DFT results

When the (111) ISF in InSb in F$\bar{4}$3m, cubic is calculated with r2SCAN, the expansion normal to the fault is 0.019 Å and the step in an electron's potential energy across the fault (going towards the cation face) is 0.000 eV.
When the antiphase boundary with (112) as its boundary plane in InP in F$\bar{4}$3m, cubic (after sliding sideways from the ideal structure, mean of two inequivalent boundaries) is calculated with r2SCAN, the expansion normal to the fault is -0.012 Å.
When the antiphase boundary on (110) in BAs in F-43m (after sliding sideways from the ideal structure, under 2% compressive biaxial strain in the plane) is calculated with r2SCAN, the expansion normal to the fault is 0.008 Å.
When the intrinsic SF on (111) in a disordered face-centred cubic Au$_{0.917}$Pt$_{0.083}$ alloy (without segregation) is calculated with r2SCAN (remark: rough), the expansion normal to the fault is 0.05 Å.
When the antiphase boundary with (110) as its boundary plane in ZnSe in F$\bar{4}$3m, cubic (after sliding sideways from the ideal structure, with 10×10²⁰ free holes per cm³) is calculated with r2SCAN, the expansion normal to the fault is 0.106 Å.
We ran r2SCAN on an intrinsic stacking fault (ISF) on the (111) plane of random zincblende GaAs$_{0.25}$Sb$_{0.75}$ (without segregation) and found that its expansion normal to the fault is 0.034 Å.
We ran r2SCAN on the midpoint of the γ-line for 1/3[1$\bar{1}$00] displacement on (0001) in Ru in P6$_{3}$/mmc, hexagonal (in a short supercell) (remark: rough) and found that its expansion normal to the fault is 0.10 Å.
We ran r2SCAN on the (111) ISF in InAs in F$\bar{4}$3m, cubic (with 2×10²⁰ free electrons per cm³) and found that its expansion normal to the fault is 0.017 Å.
When the antiphase boundary with (112) as its boundary plane in GaRu in Pm$\bar{3}$m, cubic (with a shift of 1/2[11-1], after sliding sideways from the ideal structure) is calculated with r2SCAN (remark: rough), the expansion normal to the fault is 0.08 Å.
When the (111) coherent twin boundary in Pd in Fm$\bar{3}$m, cubic (under 2% compressive biaxial strain in the plane) is calculated with r2SCAN (remark: rough), the expansion normal to the fault is 0.02 Å.
When the intrinsic I$_{1}$ fault on the (0001) plane in CdSe in P6$_{3}$mc, hexagonal is calculated with r2SCAN, the expansion normal to the fault is 0.003 Å and the step in an electron's potential energy across the fault (going towards the cation face) is -0.027 eV.
When the (111) SISF in Ni$_{3}$Si in Pm$\bar{3}$m, cubic (with a shift of 1/3[-1-12]) is calculated with r2SCAN (remark: rough), the expansion normal to the fault is -0.01 Å.
When the antiphase boundary on (111) in Ni3Ga in Pm-3m (with a shift of 1/2[1-10], after sliding sideways from the ideal structure) is calculated with r2SCAN (remark: rough), the expansion normal to the fault is -0.01 Å.
We ran r2SCAN on the (111) ISF in Pt in Fm$\bar{3}$m, cubic (under 2% compressive biaxial strain in the plane) (remark: rough) and found that its expansion normal to the fault is 0.08 Å.
We ran r2SCAN on the superlattice intrinsic stacking fault on (111) in Al3Sc in Pm-3m (with a shift of 1/3[-1-12], under 3% tensile strain along the plane's normal, counting the work against that constant stress) (remark: rough) and found that its expansion normal to the fault is -0.03 Å.
We ran r2SCAN on the (111) ISF in ZnTe in F$\bar{4}$3m, cubic (with 2×10²⁰ free holes per cm³) and found that its expansion normal to the fault is 0.042 Å.
When the embedded four-layer slab with cubic stacking on (0001) in Zr in P6$_{3}$/mmc, hexagonal (both faces together) is calculated with r2SCAN (remark: rough), the expansion normal to the fault is 0.09 Å.
We ran r2SCAN on the antiphase boundary with (110) as its boundary plane in AlNi in Pm$\bar{3}$m, cubic (with a shift of 1/2[1-11], after sliding sideways from the ideal structure, under 2% compressive biaxial strain in the plane) (remark: rough) and found that its expansion normal to the fault is 0.09 Å.
We ran r2SCAN on the I1 stacking fault on (0001) in GaN in P63mc and found that its expansion normal to the fault is 0.006 Å and its step in an electron's potential energy across the fault (going towards the cation face) is -0.092 eV.
When the I1 stacking fault on (0001) in GaP in P63mc is calculated with r2SCAN, the expansion normal to the fault is -0.017 Å and the step in an electron's potential energy across the fault (going towards the cation face) is 0.003 eV.
When the I2-type BSF on (0001) in Ti in P6$_{3}$/mmc, hexagonal (under 3% compressive strain along the plane's normal, counting the work against that constant stress) is calculated with r2SCAN (remark: rough), the expansion normal to the fault is 0.09 Å.
We ran r2SCAN on the midpoint of the 1/6[11$\bar{2}$](111) slip path in a random fcc Cu$_{0.75}$Zn$_{0.25}$ alloy (without segregation) (remark: rough) and found that its expansion normal to the fault is 0.05 Å.
When the antiphase boundary on (110) in BN in F-43m (after sliding sideways from the ideal structure, under 3% compressive strain along the plane's normal, counting the work against that constant stress) is calculated with r2SCAN, the expansion normal to the fault is 0.061 Å.
When the inclusion of four cubically stacked layers on (0001) in Ge in P63/mmc (both faces together) is calculated with r2SCAN, the expansion normal to the fault is -0.092 Å.
We ran r2SCAN on the (111) ISF in AlAs in F$\bar{4}$3m, cubic and found that its expansion normal to the fault is 0.023 Å and its step in an electron's potential energy across the fault (going towards the cation face) is 0.049 eV.
We ran r2SCAN on the extrinsic-type stacking fault on the (0001) plane of SiC in P6$_{3}$mc, hexagonal and found that its expansion normal to the fault is -0.024 Å and its step in an electron's potential energy across the fault (going towards the cation face) is -0.382 eV.
We ran r2SCAN on the (111) coherent twin boundary in GaAs in F$\bar{4}$3m, cubic (a rotation twin) and found that its expansion normal to the fault is 0.015 Å and its step in an electron's potential energy across the fault (going towards the cation face) is -0.001 eV.
When the antiphase boundary with (110) as its boundary plane in ZnS in F$\bar{4}$3m, cubic (after sliding sideways from the ideal structure, with 10×10²⁰ free electrons per cm³) is calculated with r2SCAN, the expansion normal to the fault is 0.381 Å.
When the (111) ISF in C in Fd$\bar{3}$m, cubic (under 2% compressive biaxial strain in the plane) is calculated with r2SCAN, the expansion normal to the fault is 0.049 Å.
When the embedded four-layer slab with cubic stacking on (0001) in Y in P6$_{3}$/mmc, hexagonal (both faces together) is calculated with r2SCAN (remark: rough), the expansion normal to the fault is 0.24 Å.
When the I2 stacking fault on (0001) in a random wurtzite Ga0.833Sc0.167N alloy (without segregation) is calculated with r2SCAN, the expansion normal to the fault is 0.049 Å.
We ran r2SCAN on the (10$\bar{1}$0) IDB* in BeO in P6$_{3}$mc, hexagonal (under 3% tensile strain along the plane's normal, counting the work against that constant stress) and found that its expansion normal to the fault is 0.031 Å.